## hydroxyl-terminated α-Al2O3(0001), 15.3 bridging OH per nm², reaction (O)2AlMe* + H2O → (O)2Al(OH)* + CH4 (co-reactant's ligand exchange; following O-H* + AlMe3 → O-AlMe2* + CH4 and then O-H* + O-AlMe2* → (O)2AlMe* + CH4; the grafted Al is bonded to one Al, two O and one OH of the surface), 1.37 nm² cell
transition-state theory on HSE06-D3(BJ)//r2SCAN+rVV10 results
remark: r2SCAN+rVV10 missed its lab check on barriers; a higher saddle may lie on the way
common logarithm of the rate constant in s⁻¹ for the adsorbed reactant to cross the barrier at 300 °C: 1.6
common logarithm of the rate constant in s⁻¹ for the adsorbed reactant to cross the barrier at 400 °C: 3.1

## surface-bound CH3CH on silicon-terminated NbSi2(10-12)
rev-vdW-DF2 results
remark: this method missed its lab check
reaction energy of formation from gaseous CH4 and gaseous H2: 1.09 eV

## InGaZnO4 in a low-density amorphous state at 5.24 g/cm³, O atom (bonded to 2 In and 1 Zn; 2.69 Å from the defect) at interstitial H (charge -1; as H on metal; nearest metals In at 1.8 Å, Zn at 2.0 Å, Zn at 2.4 Å, Zn at 2.5 Å and In at 3.2 Å)
r2SCAN results
remark: such values missed their lab check; a learned potential made the glass; usually not the lowest form at this charge
¹⁷O quadrupolar coupling constant C_Q: 5.29 MHz
η (EFG): 0.80

## Y-substituted wurtzite AlN (33.3% cation-site substitution), (0001) film at +2% biaxial strain, one quasi-random Al32Y16N48 cell, single domain
r2SCAN results
remark: not checked against measurements
e33 piezoelectric coefficient: 2.32 C m⁻²
e31 piezoelectric coefficient: -0.65 C m⁻²
e15 piezoelectric coefficient: -0.25 C m⁻²
piezoelectric stress constant e31,f of a clamped thin film: -1.90 C m⁻²